ZnHgTe2 in P3m1, -3% biaxial strain in the (11-20) plane
functional: DFT (r2SCAN)
minimum optical phonon frequency ω_min at the Γ point (imaginary modes negative): 13.34 1/cm

CsRb3Br8 in Cm
functional: r2SCAN+SOC
atomic volume: 43 Å³/atom

Ga5AsSb4 in I-4m2
functional: DFT (PBEsol)
atomic volume: 27 Å³/atom

Ga3AlBSb5 in Imm2
functional: DFT (PBEsol)
minimum optical phonon frequency ω_min at the Γ point (imaginary modes negative): 42.95 1/cm
isotropic average of the lattice thermal conductivity tensor at 300 K: 15.37 W/m-K
orientation-averaged phonon thermal conductivity at 300 K for isotopically pure material: 15.74 W/m-K

CaAg5In in I-4m2
functional: DFT (r2SCAN)
electron-phonon resistivity at 300 K: 16 μΩ·cm

Al5P3As2 in Imm2
functional: DFT (PBEsol)
longitudinal wave speed cL in a polycrystal: 6.875 km s⁻¹
polycrystalline transverse sound velocity: 3.840 km s⁻¹
Debye temperature from elastic wave velocities: 458.4 K

MgZnGa in I4mm
functional: DFT (LDA)
atomic volume: 17 Å³/atom

Sc2BiAsO6 in R3m
functional: DFT (r2SCAN)
ε(0): 12

RbNa2Sc3S6 in Cm
functional: PET-OMAD-S (machine-learned potential)
minimum optical phonon frequency ω_min at the Γ point (imaginary modes negative): 90.02 1/cm

Ta2NbN3 in Ima2
functional: DFT (PBEsol)
K0: 319 GPa

Bi2AsN in P4/mmm
functional: HISS
K0: 96 GPa

CdZn4Se2Te3 in R3m, -2% uniaxial strain along [1-100]
functional: r2SCAN+D4
theoretical lowest direct bandgap: 0.590 eV